At the r2SCAN and r2SCAN+rVV10 level, chalcopyrite LiInTe₂ shows a highest linear electro-optical (Pockels) coefficient of 6.14 pm/V, a maximum electro-optic figure of merit n³r of 98.9 pm/V and a largest n³r divided by the dielectric constant along the field of 10.8 pm/V.
According to r2SCAN and r2SCAN+rVV10, CdZnTe2 (Cm) has a highest linear electro-optical (Pockels) coefficient of 4.95 pm/V, a maximum electro-optic figure of merit n³r of 104 pm/V and a largest n³r divided by the dielectric constant along the field of 9.86 pm/V.
According to r²SCAN, GaAl₂P₃ (Cc) has a highest linear electro-optical (Pockels) coefficient of 1.21 pm/V, a maximum electro-optic figure of merit n³r of 27.2 pm/V and a largest n³r divided by the dielectric constant along the field of 2.69 pm/V.
According to r²SCAN, LaS₂ (Pnma) has a highest linear electro-optical (Pockels) coefficient of 0.00 pm/V, a maximum electro-optic figure of merit n³r of 0.00 pm/V and a largest n³r divided by the dielectric constant along the field of 0.00 pm/V.
According to r²SCAN, ZrIrSb (F4̄3m) has a highest linear electro-optical (Pockels) coefficient of 0.22 pm/V, a maximum electro-optic figure of merit n³r of 12.2 pm/V, a largest n³r divided by the dielectric constant along the field of 0.58 pm/V and a refractive index of 3.832.
At the r²SCAN level, AgGaGeS4 (I-4) shows a highest linear electro-optical (Pockels) coefficient of 4.59 pm/V, a maximum electro-optic figure of merit n³r of 63.2 pm/V and a largest n³r divided by the dielectric constant along the field of 7.45 pm/V.
According to r²SCAN, Cu₂TeS₃ (Cc) has a highest linear electro-optical (Pockels) coefficient of 7.33 pm/V, a maximum electro-optic figure of merit n³r of 230 pm/V and a largest n³r divided by the dielectric constant along the field of 17.2 pm/V.
According to r2SCAN and r2SCAN+rVV10, Mg2HgZnSe4 (I-42m) has a highest linear electro-optical (Pockels) coefficient of 5.27 pm/V, a maximum electro-optic figure of merit n³r of 78.6 pm/V and a largest n³r divided by the dielectric constant along the field of 8.04 pm/V.
At the r²SCAN level, Cu₂MgSiSeS₃ (Cm) shows a highest linear electro-optical (Pockels) coefficient of 0.89 pm/V, a maximum electro-optic figure of merit n³r of 14.7 pm/V and a largest n³r divided by the dielectric constant along the field of 1.72 pm/V.
At the r²SCAN level, Ag₂CdSiSe₂S₂ (Fmm2) shows a highest linear electro-optical (Pockels) coefficient of 3.17 pm/V, a maximum electro-optic figure of merit n³r of 50.8 pm/V and a largest n³r divided by the dielectric constant along the field of 5.33 pm/V.
According to r2SCAN and r2SCAN+rVV10, Mg₅Te₄S (P3m1) has a highest linear electro-optical (Pockels) coefficient of 0.94 pm/V, a maximum electro-optic figure of merit n³r of 10.1 pm/V and a largest n³r divided by the dielectric constant along the field of 1.29 pm/V.
At the r²SCAN level, phase Pi Al₃Si₂O₇(OH)₃ shows a highest linear electro-optical (Pockels) coefficient of 0.00 pm/V, a maximum electro-optic figure of merit n³r of 0.00 pm/V and a largest n³r divided by the dielectric constant along the field of 0.00 pm/V.
At the r2SCAN and r2SCAN+rVV10 level, W₂MoTe₆ (P6̄m2) shows a highest linear electro-optical (Pockels) coefficient of 0.31 pm/V, a maximum electro-optic figure of merit n³r of 22.5 pm/V and a largest n³r divided by the dielectric constant along the field of 1.26 pm/V.
At the r²SCAN level, BaSO4 (Pnma) shows a highest linear electro-optical (Pockels) coefficient of 0.00 pm/V, a maximum electro-optic figure of merit n³r of 0.00 pm/V and a largest n³r divided by the dielectric constant along the field of 0.00 pm/V.
According to r²SCAN, CdGa₄As₄S (R3m) has a highest linear electro-optical (Pockels) coefficient of 3.21 pm/V, a maximum electro-optic figure of merit n³r of 109 pm/V and a largest n³r divided by the dielectric constant along the field of 8.39 pm/V.
At the r²SCAN level, La₃CdAlS₇ (P6₃) shows a highest linear electro-optical (Pockels) coefficient of 2.10 pm/V, a maximum electro-optic figure of merit n³r of 33.6 pm/V and a largest n³r divided by the dielectric constant along the field of 1.55 pm/V.